Q: What does HSE06 (relaxed in HSE06) give for the O-site Cl dopant in a-InGaZnO4 (3 K/ps quench) (original O-site coordination: 1 Ga + 2 In at 1.84, 2.06 and 2.12 Å, respectively) (remark: a learned potential made the glass; not checked against measurements; one site in one model)?
A: The Fermi level, counted upwards from the conduction band minimum, at which the ion takes two electrons and parts into a neutral O vacancy and a distant ion (charge +1) is 0.24 eV.